Simulation summary

ZrSiC₂ in P3m1, No. 156 (ordering with P3m1 symmetry, 38% of pairs unlike) was studied in DFT-PBEsol, where its enthalpy of formation equals 0.0 eV atom⁻¹.
MoVC2 in Pmma was studied in WC (remark: doubtful: it includes the strain energy of another functional's geometry), where its enthalpy of formation equals -0.1 eV atom⁻¹.
Within DFT-PBE, LiAlTi2O6 in Pmm2 is found to have an enthalpy of formation of -2.7 eV atom⁻¹.
Within DFT-PBEsol, Pb₂HfTiO₆ (lead hafnium titanium oxide) in Pmm2, No. 25 (remark: doubtful: it includes the strain energy of another functional's geometry) is found to have an enthalpy of formation of -2.5 eV atom⁻¹.
InAlN₂ (indium aluminum nitride) in Pmc2₁, No. 26 was studied in PBE+D3 (remark: doubtful: it includes the strain energy of another functional's geometry), where its enthalpy of formation equals -0.8 eV atom⁻¹.
AgCoO₂ (silver cobalt oxide) in P6₃mc, No. 186 was studied in BLYP, where its enthalpy of formation equals -0.8 eV atom⁻¹.
Within DFT-PBEsol, the Fe-Co-Mn-Ni compound Fe₂Co₃MnNi₂ in Pmmm, No. 47 is found to have an enthalpy of formation of 0.0 eV atom⁻¹.
Within PBE+D3(BJ), TiPd2Te4Se2 in P3m1 is found to have an enthalpy of formation of -0.4 eV atom⁻¹.
Within PET-MAD-S 1.6 (machine-learned potential), the Ta-Rh-Pt compound Ta₆RhPt in P4/mmm, No. 123 is found to have an enthalpy of formation of -0.2 eV atom⁻¹.
SnMo₃S₈ (tin molybdenum sulfide) in P-6m2, No. 187 was studied in DFT-PBE (remark: doubtful: it includes the strain energy of another functional's geometry), where its enthalpy of formation equals -0.6 eV atom⁻¹.
MoCrSe₆ (molybdenum chromium selenide) in Fm-3m, No. 225 was studied in DFT-PBE, where its enthalpy of formation equals 0.2 eV atom⁻¹.
Mg₄Ge₂SnSiN₈ in P1, No. 1 was studied in SevenNet-0+D3(BJ) (machine-learned potential), where its enthalpy of formation equals -0.8 eV atom⁻¹.